crystal  case  theory  remark  E$_{t}$ − E$_{v}$ (0/-2), a-La$_{2}$O$_{3}$ [eV]
V_O complex with 2 N replacing 2 neighboring O, near the a-La$_{2}$O$_{3}$/a-SiO$_{2}$ interface  in the amorphous La$_{2}$O$_{3}$, 1.8 Å away from interface 1  TASK  one site in one model; the glass itself may hold the carrier; the defect moves or rebonds away from this site; includes a wider rearrangement of the stack; the same calculation in HSE06 missed its lab check  4.19